DFT results

formula; symmetry; case; theory; remark; formation energy with Fermi level in mid gap [eV]
ordered Ga0.75Al0.25P; P-43m; rhenium at the aluminum position, alloy with ordered site occupancies, growth conditions best suited to forming the defect, μ_Re − μ_Re(elemental) = -0.13 eV, μ_Al − μ_Al(elemental) = -0.83 eV; r2SCAN with HSE06 band edges; not checked against measurements; 2.20